Gd₂SeP (space group R-3m) by PBE -> average electron speed at the Fermi level 4.154 10⁵ m/s, highest spin moment of any atom 6.910 μ_B
ordered ZnS₀.₄Te₀.₆ (space group R3m), -2.25% uniaxial strain along [1-100], other dimensions held by PBEsol -> E_strain 3.858 meV atom⁻¹, uniaxial stress (tension positive) -2.295 GPa